PBEsol predicts that SnGeSi2O8 [Pm] (+0.75% biaxial strain in the (001) plane) has a hole conductivity effective mass (directional harmonic mean) of 1.328 m₀, a ΔE vs. the undeformed cell of 1.227 meV per atom and a half-trace of the in-plane stress tensor (compression negative) of 2.841 GPa.
PBEsol gives AlGa2In3N6 [P3m1, No. 156] (+3% shear strain between [11-20] and [1-100]) (remark: doubtful: the differences between the cells may be largely numerical noise or rounding) a hole conductivity effective mass (directional harmonic mean) of 0.228 m₀.
PBE predicts that LaLuF6 [P2/m] (remark: doubtful) has a hole conductivity effective mass (directional harmonic mean) of 5.774 m₀.
PBE predicts that α-Sr3P2O8 [R-3m, No. 166] (+1.6% biaxial strain in the (0001) plane) has a hole conductivity effective mass (directional harmonic mean) of 2.010 m₀, a ΔE vs. the undeformed cell of 3.801 meV per atom and a half-trace of the in-plane stress tensor (compression negative) of 2.962 GPa.
PBE gives Ta2LuLaO8 [C2, No. 5] (-3.6% biaxial strain in the (100) plane) a hole conductivity effective mass (directional harmonic mean) of 1.969 m₀.
PBEsol predicts that Zr3Si3N8 [R3, No. 146] has a hole conductivity effective mass (directional harmonic mean) of 1.895 m₀.
r2SCAN gives half-Heusler PtScSb [F-43m, No. 216] a hole conductivity effective mass (directional harmonic mean) of 0.215 m₀.
r²SCAN+rVV10 gives Si3Ge3N8 [Cc, No. 9] a hole conductivity effective mass (directional harmonic mean) of 1.466 m₀.
WC gives ZnMg3S3Se [Pmm2, No. 25] (-3% biaxial strain in the (001) plane, other dimensions held) (remark: doubtful) a hole conductivity effective mass (directional harmonic mean) of 0.838 m₀.
PBE gives HfMgSi2O7 [C2, No. 5] (+1.2% biaxial strain in the (010) plane) (remark: doubtful) a hole conductivity effective mass (directional harmonic mean) of 2.517 m₀.
MS2 predicts that Al2AsSb [R3m] has a hole conductivity effective mass (directional harmonic mean) of 0.242 m₀.
PBE predicts that VBi2AsO8 [I-4, No. 82] has a hole conductivity effective mass (directional harmonic mean) of 1.199 m₀.